Calculated properties

Within PBEsol, the (11$\bar{2}$0) face of In$_{2}$AgSr (space group R$\bar{3}$m, rhombohedral) (film thickness 7.0 Å) is found to have a vacuum work function of 3.67 eV.
A (001) slab of Mo$_{2}$Nb$_{6}$Hf (~9 Å thick, indexed on the ordered crystal's axes) was studied in r²SCAN, where its vacuum work function equals 3.57 eV.
The (100) face of Pd$_{5}$Se (space group C2/m, monoclinic) (film thickness 15.4 Å) was studied in r²SCAN, where its vacuum work function equals 5.05 eV.
Within HSE06, the (110) surface of Sc3AuAl2 (space group P4/mmm) (12.0 Å film) is found to have a vacuum work function of 3.95 eV.
The neutral $\mathrm{V_{C}}$ defect in a sheet of CBiO$_{3}$ (40-atom supercell) was studied in LDA (remark: doubtful), where its vacuum work function equals 5.19 eV.
Within rev-vdW-DF2, the (010) face of Al$_{3}$CoTi$_{4}$ (space group Cm, monoclinic) (film thickness 7.5 Å) is found to have a vacuum work function of 3.89 eV.
The (110) surface of Ti2WRh (space group P4/mmm) (6.6 Å film) was studied in LDA, where its vacuum work function equals 4.38 eV.
The (100) face of AlPdCaSi$_{2}$ (space group I$\bar{4}$m2, tetragonal) (film thickness 6.1 Å) was studied in HSE06, where its vacuum work function equals 4.27 eV.